Computed values

## Cs2AgF4 (Cmce)
r2SCAN-L results
Ag spin moment: 0.54 μB